Computed values

Task: estimate the DFT-HSE06 result for the chlorine-niobium pair (ClO–NbZr) in monoclinic zirconium dioxide (P21/c, #14) (charge +1, spin 1/2, on the O site with 3 Zr at a mean 2.09 Å, about C1 symmetry, nucleus: Zr with 7 O at 2.05 to 2.26 Å, 3.48 Å from the atom with the most spin) (remark: hardly checked against measurements for such a metal; the isotropic part is numerically unsure by about 3 MHz; the isotropic part lacks core polarization).
Answer: isotropic component of the ⁹¹Zr hyperfine tensor -8.36 MHz

Task: estimate the PBEsol on HSE06 geometries result for the aluminum-scandium pair (AlZr–ScHf) in HZO (Pc, #7) (polar orthorhombic phase, Hf and Zr in alternate (001) planes, charge -1, spin 1/2, about C1 symmetry, nucleus: Zr with 7 O at 2.03 to 2.31 Å, 4.72 Å from the atom with the most spin) (remark: this charge is never the stable one; the isotropic part is numerically unsure by about 3 MHz; the isotropic part lacks core polarization).
Answer: isotropic component of the ⁹¹Zr hyperfine tensor -2.71 MHz